Calculations on BaCo2(AsO4)2 [R-3] with r2SCAN+U yield a 11 component of the elastic stiffness tensor in Voigt notation of 176 GPa, a 12 component of the elastic stiffness tensor in Voigt notation of 71.7 GPa, a 13 component of the elastic stiffness tensor in Voigt notation of 39.4 GPa, a 33 component of the elastic stiffness tensor in Voigt notation of 57.9 GPa, a 44 component of the elastic stiffness tensor in Voigt notation of 40.8 GPa and a 14 component of the elastic stiffness tensor in Voigt notation of -6.7 GPa. Calculations on AsLa$_2$Te [R$\bar{3}$m] with r2SCAN+rVV10 yield a 11 component of the elastic stiffness tensor in Voigt notation of 113 GPa, a 12 component of the elastic stiffness tensor in Voigt notation of 33.8 GPa, a 13 component of the elastic stiffness tensor in Voigt notation of 50.8 GPa, a 33 component of the elastic stiffness tensor in Voigt notation of 95.6 GPa, a 44 component of the elastic stiffness tensor in Voigt notation of 54.4 GPa and a 14 component of the elastic stiffness tensor in Voigt notation of 23.0 GPa. Calculations on Eu$_3$Rh [Pnma] with r2SCAN yield a 11 component of the elastic stiffness tensor in Voigt notation of 56.7 GPa, a 12 component of the elastic stiffness tensor in Voigt notation of 25.7 GPa, a 13 component of the elastic stiffness tensor in Voigt notation of 23.5 GPa, a 22 component of the elastic stiffness tensor in Voigt notation of 44.8 GPa, a 23 component of the elastic stiffness tensor in Voigt notation of 18.0 GPa and a 33 component of the elastic stiffness tensor in Voigt notation of 43.9 GPa. Calculations on CO$_3$Sn [Pnma] with r2SCAN+rVV10 (remark: elastically unstable) yield a 11 component of the elastic stiffness tensor in Voigt notation of 36.2 GPa, a 12 component of the elastic stiffness tensor in Voigt notation of 1.4 GPa, a 13 component of the elastic stiffness tensor in Voigt notation of 9.8 GPa, a 22 component of the elastic stiffness tensor in Voigt notation of 109 GPa, a 23 component of the elastic stiffness tensor in Voigt notation of 19.3 GPa and a 33 component of the elastic stiffness tensor in Voigt notation of 34.4 GPa. With r2SCAN, we obtain for La4CoAu2 [C2/m] a 11 component of the elastic stiffness tensor in Voigt notation of 47.0 GPa, a 12 component of the elastic stiffness tensor in Voigt notation of 37.0 GPa, a 13 component of the elastic stiffness tensor in Voigt notation of 42.8 GPa, a 22 component of the elastic stiffness tensor in Voigt notation of 75.5 GPa, a 23 component of the elastic stiffness tensor in Voigt notation of 42.5 GPa and a 33 component of the elastic stiffness tensor in Voigt notation of 62.8 GPa. With r2SCAN, we obtain for WMo3 [Fm-3m] a 11 component of the elastic stiffness tensor in Voigt notation of 518 GPa, a 12 component of the elastic stiffness tensor in Voigt notation of 169 GPa and a 44 component of the elastic stiffness tensor in Voigt notation of 117 GPa. Calculations on Al$_2$OTi$_6$ [Fm$\bar{3}$m] with r2SCAN yield a 11 component of the elastic stiffness tensor in Voigt notation of 179 GPa, a 12 component of the elastic stiffness tensor in Voigt notation of 124 GPa and a 44 component of the elastic stiffness tensor in Voigt notation of 110 GPa. With r2SCAN+rVV10, we obtain for C$_{13}$H$_7$Cl$_2$FO$_2$ [P2$_1$] a 44 component of the elastic stiffness tensor in Voigt notation of 4.4 GPa, a 55 component of the elastic stiffness tensor in Voigt notation of 10.6 GPa, a 66 component of the elastic stiffness tensor in Voigt notation of 4.3 GPa, a 15 component of the elastic stiffness tensor in Voigt notation of -8.3 GPa, a 25 component of the elastic stiffness tensor in Voigt notation of 0.1 GPa and a 35 component of the elastic stiffness tensor in Voigt notation of 2.5 GPa. Calculations on SSe$_2$SiTl$_2$ [C2/m] with r2SCAN+rVV10 (remark: elastically unstable) yield a 46 component of the elastic stiffness tensor in Voigt notation of 4.3 GPa. With r2SCAN, we obtain for CuTe$_2$Ti [P2$_1$/m] a 46 component of the elastic stiffness tensor in Voigt notation of -1.9 GPa. Calculations on Ca3AlSb3 [Pnma] with r2SCAN+rVV10 yield a 11 component of the elastic stiffness tensor in Voigt notation of 75.2 GPa, a 12 component of the elastic stiffness tensor in Voigt notation of 31.2 GPa, a 13 component of the elastic stiffness tensor in Voigt notation of 24.2 GPa, a 22 component of the elastic stiffness tensor in Voigt notation of 91.4 GPa, a 23 component of the elastic stiffness tensor in Voigt notation of 22.4 GPa and a 33 component of the elastic stiffness tensor in Voigt notation of 67.9 GPa. With r2SCAN, we obtain for Ca$_4$P$_4$Si [P4$_2$/nmc] a 11 component of the elastic stiffness tensor in Voigt notation of 112 GPa, a 12 component of the elastic stiffness tensor in Voigt notation of 38.9 GPa, a 13 component of the elastic stiffness tensor in Voigt notation of 36.5 GPa, a 33 component of the elastic stiffness tensor in Voigt notation of 92.4 GPa, a 44 component of the elastic stiffness tensor in Voigt notation of 35.8 GPa and a 66 component of the elastic stiffness tensor in Voigt notation of 47.5 GPa. With r2SCAN, we obtain for Al$_5$Ga$_3$ [Fmmm] a 44 component of the elastic stiffness tensor in Voigt notation of 24.2 GPa, a 55 component of the elastic stiffness tensor in Voigt notation of 10.7 GPa and a 66 component of the elastic stiffness tensor in Voigt notation of 24.4 GPa. With r2SCAN+U, we obtain for CaNi$_2$O$_{12}$Sr$_3$W$_2$ [P1] a 45 component of the elastic stiffness tensor in Voigt notation of -1.6 GPa, a 46 component of the elastic stiffness tensor in Voigt notation of 0.3 GPa and a 56 component of the elastic stiffness tensor in Voigt notation of 1.5 GPa. Calculations on rhombohedral Cr$_2$S$_3$ with r2SCAN yield a 11 component of the elastic stiffness tensor in Voigt notation of 150 GPa, a 12 component of the elastic stiffness tensor in Voigt notation of 37.8 GPa, a 13 component of the elastic stiffness tensor in Voigt notation of 41.6 GPa, a 33 component of the elastic stiffness tensor in Voigt notation of 121 GPa, a 44 component of the elastic stiffness tensor in Voigt notation of 63.0 GPa and a 14 component of the elastic stiffness tensor in Voigt notation of -2.3 GPa. Calculations on As$_4$Mn$_2$TiV [P2/m] with r2SCAN yield a 46 component of the elastic stiffness tensor in Voigt notation of 1.0 GPa.